Calculated properties

* amorphous 1:1:2 indium-gallium-zinc oxide, 36 Zn atoms, defect-free, quenched sample 8: r²SCAN (remark: not checked against measurements; a learned potential made the glass) standard deviation of the initial-state Zn 1s core-level shift across atoms 0.28 eV, most negative Zn 1s core-level binding-energy shift from the average (initial-state approximation) -0.55 eV, largest upward shift of the Zn 1s core-level binding energy from its site-averaged value (initial-state model) 0.52 eV
* amorphous GaZnO_x (Ga/Zn = 1/2), 48 Zn atoms, defect-free, quenched sample 4: r²SCAN (remark: not checked against measurements; a learned potential made the glass) standard deviation of the initial-state Zn 1s core-level shift across atoms 0.35 eV, most negative Zn 1s core-level binding-energy shift from the average (initial-state approximation) -0.70 eV, largest upward shift of the Zn 1s core-level binding energy from its site-averaged value (initial-state model) 1.08 eV